{"formula": "one additional O atom incorporated in an amorphous Ta₅₀C₂₅N₂₅ matrix", "case": "avg. over cells, site of lowest energy", "xc": "DFT-r2SCAN", "remark": "a most stable site has a host atom moved to another place, and a lower one may have been missed; a learned potential made the glass", "distance from O to the nearest host atom [Å]": 2.05, "coordination number of O": 3.7}
{"formula": "anatase TiO2 with 1 Mg for Ti and 2 Ta for Ti in 8 formula units", "case": "lowest arrangement found, stress-free, space group Cm, the ideal anatase cell's axes a ≤ b", "xc": "DFT-PBEsol", "remark": "the same calculation in r2SCAN+rVV10 missed its lab check; the cell is polar, so this may be a frozen ferroelectric's response", "a-axis soft-mode frequency [cm⁻¹]": 50, "wavenumber of the soft transverse optical phonon polarised along b [cm⁻¹]": 44, "soft-mode wavenumber along c [cm⁻¹]": 307, "fractional soft-mode contribution to ε_ion along a": 0.32, "ratio of the soft-mode dielectric strength to the ionic permittivity along b": 0.32, "soft-mode fraction of the ionic dielectric tensor component ε_ion,cc": 0.15}
{"formula": "gas-phase reaction Rh(allyl)(cod) → Rh(allyl) + cod", "case": "cod: 1,5-cyclooctadiene", "xc": "PBE0-D3(BJ)", "remark": "not checked against measurements", "bond dissociation enthalpy at 298 K [kJ mol⁻¹]": 292.2, "reaction entropy at a temperature of 298 K and a pressure of 1 bar [J/(mol K)]": 199}
{"formula": "the gas-phase dissociative ionization e⁻ + SiHBr3 → SiHBr2⁺ + Br + 2 e⁻", "xc": "ωB97M-V//ωB97X-D3(BJ)", "remark": "not checked against measurements", "reaction threshold energy from thermochemistry at 0 K [eV]": 11.41}